Hf₂BSe (R3m), on the lattice of Hf2CSe / hybrid DFT (HSE06) / N(E) within ~0.2 eV of E_F: 0.312 states/eV per atom / average Fermi velocity: 5.685 10⁵ m/s
Ca₂MgPd₂ (Immm), +2.4% biaxial strain in the (001) plane / mBEEF / N(E) within ~0.2 eV of E_F: 0.406 states/eV per atom / strain energy per atom: 9.299 meV/atom / average in-plane normal stress (+ tensile, − compressive): 2.379 GPa
WRu₂ (P1̄) / HISS / N(E) within ~0.2 eV of E_F: 0.553 states/eV per atom
CaZnCu (P4/nmm) / DFT (r2SCAN) / N(E) within ~0.2 eV of E_F: 0.479 states/eV per atom / ħω_p (directional average): 5.654 eV / intraband plasma frequency ω_p (E ∥ ab): 6.464 eV / Drude plasma energy ħω_p along the c axis: 3.515 eV / bulk resistivity × MFP, directional mean: 11.51 10⁻¹⁶ Ω m² / ρλ perpendicular to the c-axis: 9.062 10⁻¹⁶ Ω m²
TiSnTaSe₆ (P3m1) / hybrid DFT (HSE06) / N(E) within ~0.2 eV of E_F: 0.264 states/eV per atom
Ti2PdNi3Al2 (P-4m2), +3% shear strain between [001] and [100] / hybrid DFT (HSE06) / N(E) within ~0.2 eV of E_F: 0.513 states/eV per atom / strain energy per atom: 1.129 meV/atom / tangential stress: 1.819 GPa
CrAu₃ (Pm3̄m) / hybrid DFT (HSE06) / N(E) within ~0.2 eV of E_F: 0.240 states/eV per atom / spin polarisation of the electronic states near the Fermi level: -32.42 % / maximum site-projected spin moment: 4.002 μB
CuNiH₃ (Pm3̄m), on the lattice of LiNiH3 / DFT (PBEsol) / N(E) within ~0.2 eV of E_F: 0.152 states/eV per atom / maximum site-projected spin moment: 0.000 μB
CuSiS₃ (C2/m) / rev-vdW-DF2 / N(E) within ~0.2 eV of E_F: 0.569 states/eV per atom / spin polarisation of the electronic states near the Fermi level: -19.15 % / maximum site-projected spin moment: 0.132 μB
TaCu₂In (Fm3̄m), +3% biaxial strain in the (110) plane / DFT (r2SCAN) / N(E) within ~0.2 eV of E_F: 0.450 states/eV per atom / average Fermi velocity: 3.732 10⁵ m/s / strain energy per atom: 18.18 meV/atom / average in-plane normal stress (+ tensile, − compressive): 6.163 GPa
Mo₃Rh₂Cu₃ (Amm2) / hybrid DFT (HSE06) / N(E) within ~0.2 eV of E_F: 0.754 states/eV per atom
Sr₂ZnCd₃Ga₂Si₂ (C2) / DFT (PBEsol) / N(E) within ~0.2 eV of E_F: 0.244 states/eV per atom
BaHfRuAs₂ (I4̄m2), on the lattice of BaTaRuAs2 / DFT (PBEsol) / N(E) within ~0.2 eV of E_F: 0.516 states/eV per atom / ħω_p (directional average): 3.454 eV / intraband plasma frequency ω_p (E ∥ ab): 4.038 eV / Drude plasma energy ħω_p along the c axis: 1.780 eV / bulk resistivity × MFP, directional mean: 19.14 10⁻¹⁶ Ω m² / ρλ perpendicular to the c-axis: 14.19 10⁻¹⁶ Ω m²
CaZnAsN (P4/nmm) / HSE03 / N(E) within ~0.2 eV of E_F: 0.115 states/eV per atom
Ta6O (C2/m), at 20 GPa / DFT (PBEsol) / N(E) within ~0.2 eV of E_F: 0.493 states/eV per atom
Mn₂FeSi (Pmmm) / PBEsol+SOC (remark: doubtful) / N(E) within ~0.2 eV of E_F: 0.826 states/eV per atom / maximum site-projected spin moment: 2.261 μB / largest magnitude of the atomic orbital moment μ_L: 0.012 μB
ZrAg₅O₃ (P31m) / LDA (VWN) / N(E) within ~0.2 eV of E_F: 0.155 states/eV per atom
TaMo₄N₅ (Amm2) / AM05 / N(E) within ~0.2 eV of E_F: 0.468 states/eV per atom
3R-TaS2 (R3m), -3% uniaxial strain along [0001] / optB88-vdW / N(E) within ~0.2 eV of E_F: 0.812 states/eV per atom / average Fermi velocity: 2.555 10⁵ m/s / strain energy per atom: 3.621 meV/atom / uniaxial stress (tension positive): -2.090 GPa
CaAuAs (P6̄m2) / hybrid DFT (HSE06) / N(E) within ~0.2 eV of E_F: 0.198 states/eV per atom / average Fermi velocity: 4.956 10⁵ m/s / Hill-averaged shear modulus G_H: 26.82 GPa / Young's modulus (Voigt–Reuss–Hill average): 70.78 GPa / elastic modulus C11: 139.8 GPa / elastic modulus C12: 83.34 GPa
MgHfNi₄ (F4̄3m) / LAK / N(E) within ~0.2 eV of E_F: 0.726 states/eV per atom
BaCu₂Al (R3̄m), +2.25% uniaxial strain along [0001] / DFT (LDA) / N(E) within ~0.2 eV of E_F: 0.499 states/eV per atom / average Fermi velocity: 5.833 10⁵ m/s / strain energy per atom: 2.659 meV/atom / uniaxial stress (tension positive): 1.868 GPa
Pd2Au2Zn (I4/mmm) / r²SCAN-L / N(E) within ~0.2 eV of E_F: 0.264 states/eV per atom
NiGe (P213), on the lattice of RhGe / rMS-RPBEl (remark: doubtful: the average over energy may be far from the value at the Fermi level itself, and can even change the other way) / N(E) within ~0.2 eV of E_F: 0.486 states/eV per atom
YAuInGa₄ (P4/mmm) / DFT (PBEsol) / N(E) within ~0.2 eV of E_F: 0.411 states/eV per atom / Hill-averaged shear modulus G_H: 27.33 GPa / Young's modulus (Voigt–Reuss–Hill average): 73.50 GPa / elastic modulus C11: 113.6 GPa / elastic modulus C12: 56.99 GPa / elastic modulus C13: 60.11 GPa
Pd₂Ni (I4/mmm), +3% uniaxial strain along [001], other dimensions held / DFT (PBEsol) / N(E) within ~0.2 eV of E_F: 1.589 states/eV per atom / average Fermi velocity: 2.808 10⁵ m/s / spin polarisation of the electronic states near the Fermi level: -71.32 % / maximum site-projected spin moment: 0.879 μB / strain energy per atom: 9.184 meV/atom / uniaxial stress (tension positive): 7.028 GPa
Nb₂CrMn (Fm3̄m) / r²SCAN-L / N(E) within ~0.2 eV of E_F: 0.853 states/eV per atom
MnPt₅ (Cmmm) / HISS / N(E) within ~0.2 eV of E_F: 0.328 states/eV per atom / spin polarisation of the electronic states near the Fermi level: -7.93 % / maximum site-projected spin moment: 4.414 μB
Ca₂RuIrGaSi (Pmm2), +4.5% shear strain between [010] and [100] / DFT (PBEsol) / N(E) within ~0.2 eV of E_F: 0.319 states/eV per atom / strain energy per atom: 9.628 meV/atom / tangential stress: 3.392 GPa
MoPt₂ (Immm), -2% uniaxial strain along [010] / DFT (PBEsol) / N(E) within ~0.2 eV of E_F: 0.604 states/eV per atom / average Fermi velocity: 5.279 10⁵ m/s / strain energy per atom: 5.266 meV/atom / uniaxial stress (tension positive): -5.630 GPa
CaPdN (P4₂/mmc) / DFT (r2SCAN) / N(E) within ~0.2 eV of E_F: 0.428 states/eV per atom / ħω_p (directional average): 4.407 eV / intraband plasma frequency ω_p (E ∥ ab): 5.336 eV / bulk resistivity × MFP, directional mean: 13.99 10⁻¹⁶ Ω m² / ρλ perpendicular to the c-axis: 9.505 10⁻¹⁶ Ω m²
Zr₃CdC (Pm3̄m) / r²SCAN+rVV10 / N(E) within ~0.2 eV of E_F: 0.501 states/eV per atom